Calculated properties

α-cristobalite SiO2(101) slab with single (Q3) silanols at a coverage of 4.9 nm⁻², C atom (in C4H13HfN2O; bonded to 3 H and N; C-N 1.45 Å) of the adsorbed product of the step O-Hf(C5H5)(NMe2)2* + H2O → O-Hf(NMe2)2(OH)* + CpH (earlier: HfCp(NMe2)3 binds at O-H and loses NMe2 as HNMe2), surface coverage 0.61 nm⁻²; r2SCAN+rVV10 (remark: the product may have lower forms); bond length C-H 1.10 Å; height above the adsorbate-free surface's top heavy atom 3.9 Å